Within PBE, a two-dimensional structure of niobium diselenide is found to have a vacuum work function of 5.51 eV.
A two-dimensional structure of NbWS2Se2 (under an in-plane biaxial strain of +1.6%) was studied in revPBE (remark: doubtful), where its vacuum work function equals 5.38 eV.
Within PBEsol+U, a sheet of CuSn3O4 (remark: doubtful) is found to have a vacuum work function of 5.25 eV.
A sheet of NiClI (+2.4% biaxial strain in its plane) was studied in PBEsol (remark: doubtful: the run may have ended in a false, metastable or unconverged electronic or spin state), where its vacuum work function equals 4.77 eV.
A two-dimensional structure of ZrTiS2Se2 (uniaxial strain of +0.5% parallel to the shortest primitive vector) was studied in PBEsol, where its vacuum work function equals 5.45 eV.
Within PBE, a two-dimensional structure of Hf2VSe6 (under an in-plane biaxial strain of +0.5%) is found to have a vacuum work function of 5.53 eV.
Within PBE+SOC, a sheet of TiSnSe4 is found to have a vacuum work function of 5.68 eV.
Within PBEsol, a two-dimensional structure of Re2VS4Se2 (under an in-plane biaxial strain of +1%) (remark: doubtful) is found to have a vacuum work function of 4.10 eV.
A two-dimensional structure of CuSnO2 (under an in-plane biaxial strain of +0.75%) was studied in PBEsol, where its vacuum work function equals 5.30 eV.
A two-dimensional structure of SnGa2Te4 was studied in PBEsol, where its vacuum work function equals 4.89 eV.
A two-dimensional structure of ZrHfSe2Te2 was studied in WC, where its vacuum work function equals 4.90 eV.
A two-dimensional structure of tantalum(IV) sulfide (under an in-plane biaxial strain of +0.8%) was studied in LDA, where its vacuum work function equals 6.10 eV.
A two-dimensional structure of NbSSe (under an in-plane biaxial strain of +1%) was studied in PBEsol (remark: doubtful), where its vacuum work function equals 5.90 eV.
Within PBE, a sheet of ReWS2Se2 (remark: doubtful) is found to have a vacuum work function of 4.62 eV.
Within PBE, a sheet of PbTl2GeTe2 (-2.4% uniaxial strain along a shortest lattice vector) (remark: doubtful) is found to have a vacuum work function of 5.02 eV.
Within revPBE, a sheet of CrNbSe4 (remark: doubtful) is found to have a vacuum work function of 5.42 eV.
A two-dimensional structure of TiMoSe2Te2 was studied in r2SCAN, where its vacuum work function equals 4.78 eV.
A two-dimensional structure of Hf2TiSe3Te3 (under an in-plane biaxial strain of +0.5%) was studied in r2SCAN, where its vacuum work function equals 5.03 eV.
A two-dimensional structure of NbMoS4 was studied in PW91+SOC, where its vacuum work function equals 6.05 eV.
Within PBEsol, a two-dimensional structure of TaMoTe4 is found to have a vacuum work function of 4.97 eV.
A two-dimensional structure of HfTiSe2Te2 (under an in-plane biaxial strain of +1%) was studied in PBE (remark: doubtful), where its vacuum work function equals 4.97 eV.
A two-dimensional structure of iron monotelluride was studied in LDA, where its vacuum work function equals 4.44 eV.
A two-dimensional structure of PbSnSe3 (in-plane uniaxial ε = +2.4%, ⊥ shortest lattice translation) was studied in PBE (remark: doubtful), where its vacuum work function equals 5.70 eV.
Within r2SCAN, a two-dimensional structure of CuCo2I6 is found to have a vacuum work function of 5.36 eV.